At the r2SCAN+rVV10 level, NiAuSn6 (space group R-3) shows a formation energy per atom of -0.01 eV/atom.